DFT results

crystal; case; functional; remark; result
Cl-covered Au(100) at a coverage of 3.0 Cl atoms/nm², starting from the clean surface; 1.34 nm² slab cell; RPBE//r2SCAN+rVV10; r2SCAN+rVV10 missed its lab check on level shifts; "work function Φ 5.56 eV; change in surface work function compared with the surface before modification 0.71 eV"
adlayer of cod on Al/Cu-terminated θ-CuAl2(101); 1.41 nm² cell, cod: 1,5-cyclooctadiene; rev-vdW-DF2; "at best metastable in rev-vdW-DF2; a forced packing, past saturation"; "work function at a coverage of 4.3 per nm² 4.08 eV; mean Bader partial charge summed over each adsorbate, at 4.3 adsorbates per square nanometer -1.01 e"
initially bare Cu(100), after adsorbing 3.9 F per nm²; 1.01 nm² cell; rev-vdW-DF2//r2SCAN+rVV10; r2SCAN+rVV10 missed its lab check on level shifts; "work function Φ 5.85 eV; change in surface work function compared with the surface before modification 1.09 eV"
O-covered Ag(100) at a coverage of 3.0 O atoms/nm², starting from the clean surface; 1.33 nm² slab cell; rev-vdW-DF2//r2SCAN+rVV10; r2SCAN+rVV10 missed its lab check on level shifts; "work function Φ 5.17 eV; change in surface work function compared with the surface before modification 0.64 eV"
Br-covered Pd(111) at a coverage of 7.6 Br atoms/nm², starting from the clean surface; 0.79 nm² slab cell; RPBE//r2SCAN+rVV10; "a rebuilt layer, which a real surface needn't reach; its electronic state is in doubt; r2SCAN+rVV10 missed its lab check on level shifts; r2SCAN+rVV10's magnetism here may be an artefact"; "work function Φ 5.18 eV; change in surface work function compared with the surface before modification 0.15 eV"
initially bare W(110), after adsorbing 4.7 I per nm²; 0.85 nm² cell; rev-vdW-DF2//r2SCAN+rVV10; r2SCAN+rVV10 missed its lab check on level shifts; "work function Φ 4.12 eV; change in surface work function compared with the surface before modification -0.88 eV"
initially bare Ir(100), after adsorbing 20.4 Cl per nm²; 1.18 nm² cell; RPBE//r2SCAN+rVV10; "a rebuilt layer, which a real surface needn't reach; r2SCAN+rVV10 missed its lab check on level shifts; r2SCAN+rVV10's magnetism here may be an artefact"; "work function Φ 7.00 eV; change in surface work function compared with the surface before modification 1.60 eV"
S-covered Rh(100) at a coverage of 13.9 S atoms/nm², starting from the clean surface; 1.15 nm² slab cell; rev-vdW-DF2//r2SCAN+rVV10; "a rebuilt layer, which a real surface needn't reach; r2SCAN+rVV10 missed its lab check on level shifts; r2SCAN+rVV10's magnetism here may be an artefact"; "work function Φ 5.24 eV; change in surface work function compared with the surface before modification -0.14 eV"
adlayer of Cp on Al-terminated D023-ZrAl3(110); slab cell with a surface area of 2.45 nm²; rev-vdW-DF2; -; "work function at a coverage of 0.4 per nm² 4.11 eV; mean Bader partial charge summed over each adsorbate, at 0.4 adsorbates per square nanometer -0.78 e; work function at a coverage of 0.8 per nm² 4.02 eV; mean Bader partial charge summed over each adsorbate, at 0.8 adsorbates per square nanometer -0.79 e; work function at a coverage of 2.0 per nm² 3.98 eV; mean Bader partial charge summed over each adsorbate, at 2.0 adsorbates per square nanometer -0.79 e"